Computed values

- SrIn2Ag in P4/mmm, -1.5% uniaxial strain along [100]: PBE (remark: doubtful) energy relative to the unstrained cell 0.879 meV/atom
- Ag2Se in Fm-3m, +1.2% biaxial strain in the (001) plane: r2SCAN energy relative to the unstrained cell 0.123 meV/atom, mean in-plane stress, positive in tension 0.128 GPa
- Zr2OsCu in P4/mmm, +0.8% uniaxial strain along [110]: PBE energy relative to the unstrained cell 0.540 meV/atom, uniaxial stress, positive in tension 1.294 GPa
- FeMnPt2 in Pmmm, under uniaxial strain of +1.6% in the [010] direction, other dimensions fixed: MACE-MPA-0 (machine-learned potential) energy relative to the unstrained cell 1.869 meV/atom, uniaxial stress, positive in tension 2.540 GPa
- HfO8Ti2W in C222, (001) biaxial strain, ε_∥ = +3%, ε_⊥ = 0: PET-OMat-S (machine-learned potential) energy relative to the unstrained cell 25.46 meV/atom, mean in-plane stress, positive in tension 10.02 GPa
- InS2Se2Ta in Pm, (100) biaxial strain, ε_∥ = +1%, ε_⊥ = 0: LDA energy relative to the unstrained cell 1.290 meV/atom, mean in-plane stress, positive in tension 0.976 GPa
- BiNa6Sb in P-6m2, uniaxial strain ε = +2% along [0001]: revPBE energy relative to the unstrained cell 1.330 meV/atom, uniaxial stress, positive in tension 0.692 GPa
- 2H-molybdenum(IV) telluride in P6_3/mmc, (0001) biaxial strain, ε = -1%: LDA energy relative to the unstrained cell 2.614 meV/atom, mean in-plane stress, positive in tension -1.716 GPa
- ordered Na0.75Li0.25NbO3 in C2, (001) biaxial strain, ε_∥ = +1.5%, ε_⊥ = 0: PET-MAD-S 1.6 (machine-learned potential) energy relative to the unstrained cell 4.774 meV/atom, mean in-plane stress, positive in tension 3.744 GPa
- ordered Mg0.5Zn0.5Cl2 in C2/m, (100) biaxial strain, ε = +3.6%: PBE+D3(BJ) energy relative to the unstrained cell 14.12 meV/atom, mean in-plane stress, positive in tension 2.904 GPa
- ordered Sc0.5In0.5N in R-3m, (10-10) biaxial strain, ε = +2%: PBE energy relative to the unstrained cell 10.32 meV/atom, mean in-plane stress, positive in tension 6.589 GPa
- K4ZnP2 in R-3m, -0.5% biaxial strain in the (0001) plane: CHGNet 0.3.0 (machine-learned potential) energy relative to the unstrained cell 0.142 meV/atom, mean in-plane stress, positive in tension -0.145 GPa
- BaSb6Zr in C2/m, (001) biaxial strain, ε = -2.4%: PET-MAD-S 1.6 (machine-learned potential) energy relative to the unstrained cell 6.339 meV/atom, mean in-plane stress, positive in tension -1.307 GPa
- ordered Na0.5Li2.5P in P3m1, (0001) biaxial strain, ε = -2%: PET-OMAD-S (machine-learned potential) energy relative to the unstrained cell 3.897 meV/atom, mean in-plane stress, positive in tension -2.059 GPa
- Ba2O6PbZr in P4/mmm, uniaxial strain ε = +2% along [110]: PET-OMat-S+D3(BJ) (machine-learned potential) energy relative to the unstrained cell 3.644 meV/atom, uniaxial stress, positive in tension 3.745 GPa
- tetragonal barium dioxide in I4/mmm, (110) biaxial strain, ε = -2%: MACE-MPA-0 (machine-learned potential) energy relative to the unstrained cell 7.974 meV/atom, mean in-plane stress, positive in tension -3.865 GPa
- Mo10Ge3Si3 in Fmm2, -2.4% uniaxial strain along [100]: PET-OMat-S (machine-learned potential) energy relative to the unstrained cell 9.283 meV/atom, uniaxial stress, positive in tension -7.845 GPa
- Co5NiTi4 in P4/mmm, (110) biaxial strain, ε = +0.5%: PET-OMat-S (machine-learned potential) energy relative to the unstrained cell 0.576 meV/atom, mean in-plane stress, positive in tension 1.414 GPa
- ordered Hf0.5Zr0.5O2 in P-4m2, (001) biaxial strain, ε = -1%: MACE-MPA-0 (machine-learned potential) energy relative to the unstrained cell 3.947 meV/atom, mean in-plane stress, positive in tension -5.558 GPa
- Ag4Br5Na in C2/m, (001) biaxial strain, ε = +0.8%: WC energy relative to the unstrained cell 0.280 meV/atom, mean in-plane stress, positive in tension 0.259 GPa
- GeSi3 in R3m, -2.4% biaxial strain in the (0001) plane: Tersoff (force field) energy relative to the unstrained cell 15.94 meV/atom, mean in-plane stress, positive in tension -5.292 GPa
- cubic antiperovskite lithium oxide chloride, (111) biaxial strain, ε = +0.75%: PET-OMAD-S+D3(BJ) (machine-learned potential) energy relative to the unstrained cell 0.518 meV/atom, mean in-plane stress, positive in tension 1.063 GPa
- InGaAlP3 in P3m1, +2% biaxial strain in the (0001) plane: AM05 energy relative to the unstrained cell 8.584 meV/atom, mean in-plane stress, positive in tension 3.084 GPa
- C15 Co2Nb, (001) biaxial strain, ε_∥ = +3%, ε_⊥ = 0: PET-OMat-S (machine-learned potential) energy relative to the unstrained cell 30.05 meV/atom, mean in-plane stress, positive in tension 12.27 GPa